{"compound": "alpha-cristobalite SiO2 (101) surface carrying 4.9 × 10¹⁴ single silanols/cm²", "system": "band of the Si-O stretch of OH bonded to Si (mixed with the bend of OH bonded to Si; motion of the slab's own bonds; 5 modes per cell) at the reacting site before the step O-SiMe3* + SiCl4 → O-SiCl3* + SiMe3Cl (earlier: SiMe3(NMe2) binds at O-H and loses NMe2 as HNMe2), lateral cell size 1.6 nm²", "method": "rev-vdW-DF2", "average length of the stretching bonds [angstrom]": 1.644}